Simulation summary

Pd3Ni4 [R3m]; MEAM (force field) (remark: without LO-TO splitting); top optical phonon 285 cm⁻¹